Computed values

compound	system	method	remark	eQV_zz/h (⁶⁷Zn) [MHz]	Voronoi spin population of the atom [electrons]
zincite (ZnO)	Os-on-Zn substitution, charge +1, spin 3/2, about Cs symmetry, nucleus: Zn with 4 O at 1.95 to 1.97 Å, 3.53 Å from the atom with the most spin, mean of 2 alike	PBEsol on HSE06 geometries	the ground state is unsure	-2.63	0.013